Formula, Symmetry, Case, Theory, Remark, Result
zinc-blende silicon carbide, -, "Be on the C site, charge state 0, 2 unpaired spins, defect concentration 1e20 cm⁻³", PBEsol (partly with r²SCAN force constants) + T-matrix and Boltzmann transport, "the same calculation in r2SCAN missed its lab check; leaves out scattering by the defect's spin or reorientation; may not be converged in the phonon mesh; from a small supercell, whose images affect the defect strongly", lattice thermal conductivity at 300 K (with only the defect's mass change) 480 W/(m K); lattice thermal conductivity at 300 K (with only the defect's force-constant change) 139 W/(m K)
zinc-blende GaAs, F-43m, "Hf on Ga's site, charge +1, no free-carrier scattering, 1e20 defects/cm³", PBEsol (partly with r²SCAN force constants) + T-matrix and Boltzmann transport, "the same calculation in r2SCAN missed its lab check on dopants that give free carriers; the defect's scattering is probably a little low; from a small supercell, whose images affect the defect strongly", lattice thermal conductivity at 300 K (with only the defect's force-constant change) 21.3 W/(m K)
periclase (magnesium oxide), -, "C on the Mg site, charge state +2, off-center C, free-carrier scattering neglected, defect concentration 1×10²⁰ cm⁻³", PBEsol (partly with r²SCAN force constants) + T-matrix and Boltzmann transport, the same calculation in r2SCAN missed its lab check on dopants that give free carriers, lattice thermal conductivity at 300 K (with only the defect's mass change) 51.8 W/(m K)
w-aluminum nitride, -, "Sn on the Al site, defects of charge -1 at 1×10²⁰ cm⁻³, no scattering by free electrons or holes, mean over crystal directions", HSE06 (partly with r²SCAN force constants) + T-matrix and Boltzmann transport, the same calculation in r2SCAN missed its lab check on dopants that give free carriers; the defect's scattering is probably a little low, lattice thermal conductivity at 300 K (free paths limited by boundaries to 20 nm) 26.2 W/(m K); lattice thermal conductivity at 300 K (free paths limited by boundaries to 100 nm) 49.1 W/(m K); lattice thermal conductivity at 300 K (free paths limited by boundaries to 1000 nm) 68.0 W/(m K)